DFT results

Within PBEsol+SOC, Fe3Pt (space group P2/m, monoclinic) is found to have a density of states within about 0.2 eV of the Fermi level of 0.781 states/eV per atom, a largest spin moment on one atom of 2.691 μB and a largest orbital moment on one atom, in size of 0.063 μB. Experimentally, Fe3Pt (Cu3Au type, Pm-3m) has an ordered moment of 2.7 μB (for Fe, 4.2 K, atomically ordered). Within HSE06, Rh (space group Fm-3m, cubic) (+1% equibiaxial strain in (110)) is found to have a density of states within about 0.2 eV of the Fermi level of 0.894 states/eV per atom, a mean Fermi velocity of 7.950 10⁵ m/s, an energy relative to the unstrained cell of 4.881 meV/atom and a mean in-plane stress, positive in tension of 5.742 GPa.